DFT results

rhombohedral Sb [R-3m], (11-20) surface, 8.7 Å film by PBEsol → mean distance to the closest neighbouring atom 2.874 Å, film thickness t from the outermost nuclear positions 6.234 Å, shortest nearest-neighbor distance 2.856 Å
ordered Ta0.5Nb0.5N(1 0 0) slab [Imm2, No. 44], 7.4 Å thick film by PBE → mean distance to the closest neighbouring atom 2.148 Å, film thickness t from the outermost nuclear positions 5.767 Å, shortest nearest-neighbor distance 2.051 Å
shcherbinaite (V2O5), (0 1 0) surface plane, 17.3 Å thick film by PBEsol → mean distance to the closest neighbouring atom 1.688 Å, film thickness t from the outermost nuclear positions 15.88 Å, shortest nearest-neighbor distance 1.579 Å
Sc2O3(0001) slab [R-3c, No. 167], 9.4 Å thick film by PBEsol → mean distance to the closest neighbouring atom 2.022 Å, film thickness t from the outermost nuclear positions 7.037 Å, shortest nearest-neighbor distance 1.945 Å
SrCaTe2 [P4/mmm], (110) surface, 9.7 Å film by r2SCAN → mean distance to the closest neighbouring atom 3.216 Å, film thickness t from the outermost nuclear positions 6.800 Å, shortest nearest-neighbor distance 3.098 Å
Bi2Te2Se [R3m, No. 160], 2D sheet, 1 monolayer by PBE+D3(BJ) → mean distance to the closest neighbouring atom 3.018 Å, vertical height h between the lowest and highest atoms 7.449 Å, a 4.274 Å
MnRuP2(0 1 0) slab [Pmc21, No. 26], 6.1 Å thick film by PBE → mean distance to the closest neighbouring atom 2.238 Å, film thickness t from the outermost nuclear positions 5.036 Å, shortest nearest-neighbor distance 2.222 Å
ε-Ti2N [P42/mnm], (001) surface, 4.5 Å film by PBEsol → mean distance to the closest neighbouring atom 1.952 Å, film thickness t from the outermost nuclear positions 3.048 Å, shortest nearest-neighbor distance 1.902 Å
Hf2ZrS2Se4 [Cm, No. 8], 2D sheet, N = 2 layers by PBE+D3(BJ) → mean distance to the closest neighbouring atom 2.599 Å, vertical height h between the lowest and highest atoms 9.281 Å, mean interlayer spacing ⟨d⟩ 6.012 Å
PbS, (001) film, about 12 Å thick, with Sn for the outermost Pb by rVV10 → mean distance to the closest neighbouring atom 2.723 Å, vertical height h between the lowest and highest atoms 8.948 Å, nearest-neighbour distance from a substitution site to the rest of the slab 2.684 Å
ordered Hf0.5Ti0.5O2(0 1 0) slab [P21/m, No. 11], 7.3 Å thick film by PBE → mean distance to the closest neighbouring atom 1.882 Å, film thickness t from the outermost nuclear positions 6.357 Å, shortest nearest-neighbor distance 1.804 Å
AuBiAsCl [R3m, No. 160], 2D sheet, N = 3 layers by PBE+D3(BJ) → mean distance to the closest neighbouring atom 2.762 Å, vertical height h between the lowest and highest atoms 20.77 Å, mean interlayer spacing ⟨d⟩ 7.801 Å